DFT results

At the DFT (r2SCAN) level, La₂YPt₉ in R3̄m shows a CIELAB lightness L* of 80, a CIELAB a* (+ red, − green) of 2, a CIELAB b* of 4 and a CIE 1976 a,b chroma of 4.

At the DFT (r2SCAN) level, V₃SiB₄ in Pmmm shows a mean Bader atomic volume of vanadium of 8.5 Å3, a mean Bader atomic volume of silicon of 12.3 Å3 and a mean Bader atomic volume of boron of 8.2 Å3.

At the r2SCAN+rVV10 level, Cs2Te5 in Cmcm shows a Cs 5p orbital occupancy per atom of 6.0, a cesium 5p band centre (filled states only, valence band top at zero) of -8.77 eV, a Te 5s orbital occupancy per atom of 1.9, a tellurium 5s band centre (filled states only, valence band top at zero) of -10.95 eV, a Te 5p orbital occupancy per atom of 4.3 and a tellurium 5p band centre (filled states only, valence band top at zero) of -2.43 eV.

At the DFT (r2SCAN) level, Sc₂FeRh in P4/mmm shows a Sc 3d orbital occupancy per atom of 1.9, an occupied Sc 3d band centre relative to EF of -2.01 eV, a Fe 3d orbital occupancy per atom of 6.8, an occupied Fe 3d band centre relative to EF of -2.33 eV, a Rh 4d orbital occupancy per atom of 8.4 and an occupied Rh 4d band centre relative to EF of -2.77 eV.

At the DFT (r2SCAN) level, Ti2ZnN in R-3m shows a Ti 3d PDOS at EF (states/eV/Ti atom) of 1.02, a Zn 3d PDOS at EF (states/eV/Zn atom) of 0.016 and a N 2p PDOS at EF (states/eV/N atom) of 0.065.

At the r2SCAN+rVV10 level, the 121Sb Mössbauer spectrum of CsSrSbCl6 in P312 shows a Sb IS vs. InSb of -10.83 mm/s, a signed quadrupole coupling constant (QCC) of Sb of 0.07 mm/s, a Vzz(Sb) of -0.166 ×10²¹ V/m² and a ηQ(Sb) of 0.00.

At the hybrid DFT (HSE06) level, YSbTe in P4/nmm shows a calculated band-gap energy of 0.00 eV.

At the r2SCAN+rVV10 level, NaPmMgBr6 in P-31c shows an effective mass of electrons in the (001) plane of 1.6 m_e and a conduction-band effective mass along c of 20 m_e.

At the DFT (r2SCAN) level, Ta₂MnPt₉ in P4/mmm shows a magnetization M of 0.00 μ_B/atom.

At the r2SCAN+U level, Cu₂Fe₃Ti(PO₄)₆ in P1 shows a shortest P–O bond length of 1.50 Å, a shortest Ti–O bond length of 1.86 Å, a shortest Fe–O bond length of 1.88 Å and a shortest Cu–O bond length of 2.01 Å.

At the DFT (r2SCAN) level, Sc2TiIn in Cmcm shows a C44 of 32.8 GPa, a C55 of 49.7 GPa and a C66 of 41.4 GPa.

According to DFT (r2SCAN), Ca₂CuAu₂ in Immm has a σ_abs/V for a small spherical nanoparticle in water at λ = 400–700 nm of 35 μm²/μm³ and a σ_abs/V for a small spherical nanoparticle in water at λ = 700–1350 nm of 5.9 μm²/μm³.

According to r2SCAN+rVV10, PtSO₄ in Ibam has a mean Bader atomic volume of platinum of 20.0 Å3, a mean Bader atomic volume of sulfur of 3.5 Å3 and a mean Bader atomic volume of oxygen of 12.7 Å3.

According to r2SCAN+rVV10, C₈H₉N₃ in P2₁/c has a mean atomic volume of 8.8 A^3/atom.

According to r2SCAN+U, K₂ScNp₃O₁₂ in C2/m has a shortest Np–O bond length of 1.92 Å, a shortest Sc–O bond length of 2.09 Å and a shortest K–O bond length of 3.03 Å.

At the r2SCAN+rVV10 level, Ba₆SbSe₂I₃ in C2/m shows an average Ba Bader charge of 1.29 e, an average Sb Bader charge of -1.92 e, an average Se Bader charge of -1.54 e and an average I Bader charge of -0.92 e.

At the r2SCAN+rVV10 level, CsCdInAs2 in C2/m shows a formation energy of -0.46 eV per atom.

At the r2SCAN+rVV10 level, KSnBr3 in Cmcm shows an electron effective mass along a of 0.35 m_e, a conduction-band effective mass along c of 0.45 m_e and a me*[010] of 1.8 m_e.

According to DFT (r2SCAN), Ca₂Mg₆In₃ in P6̄2m has a reflectivity at 450 nm of 62 %, a reflectivity at 550 nm of 63 %, a reflectivity at 633 nm of 65 % and a reflectivity at 650 nm of 67 %.

According to hybrid DFT (HSE06), ordered AgGa₀.₅Al₀.₅O₂ in I4̄ has a calculated minimum direct band gap of 2.24 eV and a calculated E_gap with SO coupling of 1.96 eV.

According to DFT (r2SCAN), Sr₂CaPt₄Sb₃ in P4̄m2 has a CIELAB lightness L* of 73, a CIELAB a* (+ red, − green) of 3, a CIELAB b* of 9 and a CIE 1976 a,b chroma of 9.

According to DFT (r2SCAN), SrCo₂Ga₂ in I4/mmm has a reflectivity at 450 nm of 51 %, a reflectivity at 550 nm of 52 %, a reflectivity at 633 nm of 53 % and a reflectivity at 650 nm of 54 %.

At the r2SCAN+rVV10 shifted to the HSE06 gap level, TmBiCl₆ in C2 (remark: 4f levels left out) shows an energy at which direct absorption first reaches 1 per micrometre of 5.07 eV, a calculated absorption onset relative to the band gap of 0.04 eV, an energy at which direct absorption first reaches 10 per micrometre of 5.11 eV, an α_direct at λ = 589 nm of 0.00 per μm and an ideal solar cell efficiency for a 0.5 μm thick absorber with direct absorption only of 0.0 %.

According to DFT (r2SCAN), La₄Ni₃Ag in Pmm2 has a C11 of 68.6 GPa, a C12 of 37.9 GPa, a C13 of 51.1 GPa, a C22 of 74.5 GPa, a C23 of 49.9 GPa and a C33 of 71.3 GPa.